crystal, space group, functional, remark, excess enthalpy over a mechanical mixture of Fd-3m CaIn2O4 and Fd-3m CaIn2S4 [meV atom⁻¹]
Ca2In4S5O3, "Cm, no. 8", PBEsol, doubtful: the cell and its end members may not have kept one structure, 50.66